Calculated properties

With r²SCAN+rVV10 with HSE06 band edges, we obtain for the V_{C} defect in orthorhombic C14H10N6S4Zn (P21212) (direct coordinates 0.1 0.3 0.12, Wyckoff symbol 4c) (remark: further charges may be stable) a charge-state transition level (+/0) referenced to the VBM of 0.48 eV and a charge-state transition level (+/0) under the CBM of 2.16 eV.